| Compound | Symmetry | Case | Theory | Result |
|---|---|---|---|---|
| K2PO3F | Pnma, no. 62 | +1.2% [100] uniaxial strain | r2SCAN | maximum first-shell P–neighbour separation r_max 1.651 angstrom; mean ε_trans -0.264 % |
| CoAsP | P21 | -3.6% biaxial strain in the (001) plane | PBE | maximum first-shell P–neighbour separation r_max 2.421 angstrom |
| Ga4PAs2Sb | Pm, no. 6 | biaxial ε∥ = -0.5%, (100) plane | PBEsol | maximum first-shell P–neighbour separation r_max 2.435 angstrom; strain perpendicular to the (100) plane 0.247 % |
| In6P5Sb | Cm, no. 8 | +1% [100] uniaxial strain | PBEsol | maximum first-shell P–neighbour separation r_max 2.598 angstrom; mean ε_trans -0.342 % |